First-principles data

According to HSE, the point defect W_Al in 2H-AlN (charge +1, spin 1, about C3v symmetry, nucleus: W with 5 N at 1.97 to 2.72 Å, part of the defect and with the most spin) (remark: transition-metal guests' couplings missed their lab check; much of the isotropic part may be the PAW potential's error; the PAW potential made test molecules' isotropic parts too large; the orbital term is left out, and may be large; the isotropic part lacks core polarization; in a test radical the isotropic part was over 25% off the all-electron value) has a ¹⁸³W isotropic hyperfine coupling constant of -131 MHz. At the HSE level, a nearest-neighbor Y_Hf–W_Hf pair in baddeleyite-type HfO₂ (charge 0, spin 1/2, about C1 symmetry, nucleus: W with 7 O at 1.92 to 2.22 Å, part of the defect and with the most spin) (remark: transition-metal guests' couplings missed their lab check; much of the isotropic part may be the PAW potential's error; the PAW potential made test molecules' isotropic parts too large; the orbital term is left out, and may be large; the isotropic part lacks core polarization; in a test radical the isotropic part was over 25% off the all-electron value) shows a ¹⁸³W isotropic hyperfine coupling constant of -175 MHz. According to HSE, W on In's site next to a vacancy of In in bixbyite In2O3 (Ia-3) (charge +1, spin 1/2, on the In site with 6 O at a mean 2.18 Å and the In site with 6 O at a mean 2.19 Å, about C1 symmetry, nucleus: W with 6 O at 1.78 to 2.15 Å, part of the defect, 5.44 Å from the atom with the most spin) (remark: transition-metal guests' couplings missed their lab check; this charge is never the stable one; the PAW potential made test molecules' isotropic parts too large; the isotropic part lacks core polarization; in a test radical the isotropic part was over 25% off the all-electron value) has a ¹⁸³W isotropic hyperfine coupling constant of -0.01 MHz. At the DD-PBE0 on HSE06 geometries level, a nearest-neighbor Fᵢ–W_In pair in InGaZnO₄ (#10) (Ga and Zn ordered in rows, charge +1, spin 1/2, on the In site with 6 O at a mean 2.19 Å, about Cs symmetry, nucleus: W with 6 O at 1.74 to 2.08 Å, part of the defect and with the most spin) (remark: transition-metal guests' couplings missed their lab check; sensitive to the k-mesh; much of the isotropic part may be the PAW potential's error; the PAW potential made test molecules' isotropic parts too large; the orbital term is left out, and may be large; the isotropic part lacks core polarization) shows a ¹⁸³W isotropic hyperfine coupling constant of -168 MHz.